DFT results

Task: estimate the r2SCAN meta-GGA result for near-interface Al_Ga with added F in a-SiO$_2$/a-InGaZnO$_4$ (model 2) (a-InGaZnO$_4$ side of interface 1, d = 2.3 Å) (remark: one site in one model; the passivant doesn't stay bonded at the defect; not checked against measurements).
Answer: binding energy (positive if bound) relative to a free F atom (Fermi level at mid-gap of amorphous InGaZnO4) 3.24 eV and binding energy (positive if bound) relative to a free F atom (Fermi level at the CBM of amorphous InGaZnO4) 4.00 eV